DFT results

compound; space group; case; theory; remark; result
the gas-phase reaction Fe(PF3)4 → Fe(PF3)3 + PF3; -; -; ωB97M-V//PBE0-D3(BJ); this method missed its lab check; "bond-breaking enthalpy at 298 K 132.0 kJ/mol; Gibbs energy change on reaction at 298 K and 1 bar 79 kJ/mol; Gibbs energy change on reaction at 500 K and 1 bar 41 kJ/mol; Gibbs energy change on reaction at 700 K and 1 bar 3 kJ/mol"
amorphous SiO2 (4.1 OH/nm²); -; etch step (*O)3Si(OH) + HCl(g) → (*O)2SiCl(OH) + *OH (HCl breaking the Si-O back bond), Si site with initial Si–O bond lengths of 1.60, 1.63, 1.64 and 1.64 Å, cell area 1.45 nm²; r2SCAN+rVV10; "not checked against measurements; one patch of a glass that a learned potential made; one site of one small amorphous model; the surface is metastable, as it has a lower form"; "binding energy of the reactant on the surface before reaction (negative if bound) -0.36 eV; ΔE from the separated reactants to the product -0.55 eV; best-site reaction energy, ΔEr, with the separated reactants as the zero of energy -1.08 eV"
N_O defect in amorphous InGaZnO4; -; O site, original bond lengths 1.82 Å (Ga), 2.10 Å (In), 2.11 Å (In), Fermi energy at the CBM, relative to ½N2 and ½O2; HISS; "a learned potential made the glass; not checked against measurements, and a related check on crystals missed; one site in one model"; "ΔEf (charge +1) 6.51 eV; ΔEf (charge -1) 4.04 eV"
sandwich of non-crystalline SiO2 between tungsten (110) slabs enriched in oxygen by 1.8 atoms per nm²; -; "O atom (bonded to 1 Si at 1.65 Å and 3 W at 2.17 to 2.25 Å; 1.4 Å outside the electrode's outer plane) in a stack"; r2SCAN ΔSCF; "atoms' shifts narrowly missed their lab check; one small model of the interface; the stack has a lower, rebuilt form; the shift's zero is unsure by a few tenths of an eV"; EB − ⟨EB⟩ for O 1s (average taken in amorphous SiO2, 3–5.5 Å from the metal) -0.31 eV
gas-phase reaction HfCpCl3 + SiCl(OSiH3)3 → HfCl4 + Si(OSiH3)3(cyclo[CHCHCHCHCH]); -; "second reactant: a molecular model of a chloride; surface modeled: silica"; PBE0-D3(BJ)//ωB97X-D3(BJ); not checked against measurements; enthalpy of activation at 298 K (singlet pathway, from separated reactants) 190.3 kJ/mol
Mo((CH3)3CN)2(CH3NCH2)(N(CH3)2) adsorbed on Si-terminated tetragonal MoSi2(112); -; -; optB88-vdW//rev-vdW-DF2; the same calculation in rev-vdW-DF2 missed its lab check; formation energy (reference phases: Mo(s), CH4(g), NH3(g), H2(g)) 7.48 eV
gaseous trichloro(propyl)silane (Si(nPr)Cl3); -; C atom (bonded to 3 H and C), isolated molecule; PBEsol ΔSCF on r2SCAN+rVV10 geometries; -; "C 1s BE (vs. E_vac, one-point calibration to experiment) 290.81 eV; shift in C 1s core ionisation energy relative to carbon attached to 4 H in CH4 gas -0.03 eV"
beta-Si3N4; P63/m; C on N's site next to a vacancy of N, charge +1, spin 1/2, on the N site with 3 Si at a mean 1.74 Å and the N site with 3 Si at a mean 1.74 Å, about C1 symmetry; r2SCAN on HSE06 geometries; this charge is never the stable one; "spin population summed over all C atoms 0.77 electrons; spin population summed over all N atoms 0.20 electrons; spin population summed over all Si atoms 0.03 electrons"